Computed values

At the HSE06 on r²SCAN+rVV10 geometries level, tetragonal PbTiO3 with a 180° domain wall parallel to (110) (with a and b clamped to SrTiO3) (remark: not checked against measurements) shows a theoretical energy band gap (of a single domain, on the supercell's k-mesh) of 2.90 eV, a theoretical energy band gap (with the walls, on the supercell's k-mesh) of 2.92 eV, a VBM position relative to the single-domain VBM of -0.04 eV and a CBM relative to the single-domain CBM of -0.02 eV.